Computed values

According to r²SCAN+rVV10, a surface Ru atom (bonded to 9 Ru, and to O and C of the adsorbate; level with the adsorbate-free surface's top heavy atom; one of 2 alike) beside reacted tricarbonyl(1,3-cyclohexadiene)ruthenium (split into C8H8O2Ru (on Ru) and CO (on Ru)) on clean Ru(0001) (coverage 0.99 per nm²) (remark: other products may be lower) has a smallest bond length d(Ru–Ru) of 2.57 Å, a longest Ru-Ru bond distance of 2.76 Å, a surface–adsorbate Ru–O bond length of 2.22 Å and a surface–adsorbate Ru–C bond length of 2.37 Å.